DFT results

* α-Ga2O3 (R-3c) with Ce on 3.12% of the Ga sites (1.3×10²¹ cm⁻³), periodic array of neutral dopants, at the undoped r2SCAN lattice, no spin-orbit coupling: DFT (r2SCAN) (remark: not checked against measurements; dopant states pin the Fermi level, so the carrier count is an estimate; the valence band edge is ill-defined) mean energy of the second-lowest minority-spin Ce f level in the conduction band (above the valence band edge) 6.71 eV, bottom of the second-lowest minority-spin Ce f level in the conduction band (above the valence band edge) 6.5 eV, top of the second-lowest minority-spin Ce f level in the conduction band (above the valence band edge) 6.88 eV, filling of the second-lowest minority-spin Ce f level in the conduction band 0.0 %, share on Ce of the second-lowest minority-spin Ce f level in the conduction band 62 %